Calculated properties

r2SCAN run on yttrium hexaboride (YB6) (#221), P_{B}, 1 in 48 finished: a-axis length = 4.125 angstrom, mean distance between the dopant and its 5 nearest neighbours = 1.886 angstrom, change in cell volume per atom = 2.694 %
rVV10 run on NbWSe4 (Pm) finished: mean atomic volume = 22.0 Å3/atom
r2SCAN run on Sc2SiGeO7 (#74) finished: E_form = -3.11 eV atom⁻¹
PBEsol run on wolframite indium orthoniobate(001), 10.3 Å film finished: calculated energy band gap = 2.69 eV
LDA run on Fe2IrRh6 (C2/m) finished: magnetic moment per atom = 0.60 μB per atom
HSE06 run on AgCuIn4 (Cccm), neutral In vacancy (site 1 of 2), 36-atom cell (remark: doubtful) finished: N(E) within ~0.4 eV of E_F = 0.312 states/eV per atom
MS1 run on FePtSb6 (C2/m) finished: calculated width of the largest electronic gap close to E_F = 0.210 eV, calculated E_gap (HOMO-LUMO) = 0.210 eV
rMS-RPBEl run on Nb2Ni7 (C2/m), (001) surface, 5.9 Å film finished: work function Φ = 4.88 eV
PBEsol run on WNb4Si3(100) (#140), 9.9 Å film finished: work function Φ = 4.29 eV
HSE06 run on ordered Sn0.4Ge0.6Te (#160), Ga_{Ge} (site 1 of 3), 8.33% Ga finished: calculated width of the largest electronic gap close to E_F = 0.397 eV, calculated E_gap (HOMO-LUMO) = 0.000 eV
rev-vdW-DF2 run on Pd3Pt2 (#139), Au_{Pd} (next to 8 Pd and 4 Pt), 1 in 15 finished: N(E) within ~0.4 eV of E_F = 1.615 states/eV per atom
MS-B86bl run on CaLaNi4In2 (Pmm2), neutral La-on-In antisite (site 1 of 2), 32-atom cell, from the pure elements (remark: doubtful: it includes the strain energy of another functional's geometry) finished: defect formation energy = 1.06 eV